Simulation summary

| crystal | system | method | remark | Si-Cl distance at the transition state (a bond that the reaction forms) [Å] |
|---|---|---|---|---|
| chlorine-passivated Si(100)-2×1 surface with one chlorine atom on each dimer atom | etch step Cl(g) → Cl (on the site's own Si), with the surface's Ge-Si parted (the first reaction of Cl• near the Si-Si back bond of (*Ge)(*Si)SiCl2; once the site has reacted with 1 Cl2; Ge in place of one of the site's Si neighbours), 1.18 nm² surface cell | r2SCAN+rVV10 | includes the strain of a crowded layer | 3.35 |